Bi2GeTe4 (space group R-3m, No. 166) / HSE / computed E_gap 0.87 eV [experimental value: band gap 0.23 eV]